First-principles data

| Formula | Symmetry | Case | Theory | Mean biaxial stress (tension positive) [GPa] |
|---|---|---|---|---|
| BaRh3Sn2 | P6/mmm | -2% biaxial strain in the (11-20) plane | r²SCAN | -5.085 |